With rev-vdW-DF2, we obtain for the reaction Ir(CH2CHCHCH2)(Cp)* → Ir(Cp)* + CH2CHCHCH2* on Ir(111) precovered with 5.6 NH per nm² (1.61 nm² cell) (remark: the layer has a lower arrangement that the search missed; counts from the reactant's rearranged layer; the top may be too high, as its layer is in a higher form than the reactant's; the search may have missed a lower arrangement of the layer; DFT didn't follow the whole path) a length of the breaking Ir-C bond in the transition state of 2.58 Å, a rigid-slab imaginary frequency at the first-order saddle point, given as a positive number of 149 1/cm, a net adsorbate charge at the transition state from Bader analysis of 0.08 e and a ZPVE correction to the forward barrier height of -0.08 eV. With rev-vdW-DF2, we obtain for the reaction Ir(CH2CHCH2)(CH2CCH2)* → Ir(CH2CHCH2)* + CH2CCH2* on Si-terminated IrSi(011) (axes b < a < c) precovered with 15.3 Si per nm² (1.57 nm² cell) (remark: the saddle has no imaginary mode on a rigid slab; the surface itself rearranges; the layer is metastable; the saddle is mainly another motion than the bond's breaking) a length of the breaking Ir-C bond in the transition state of 4.68 Å, a net adsorbate charge at the transition state from Bader analysis of -3.89 e and a ZPVE correction to the forward barrier height of -0.02 eV.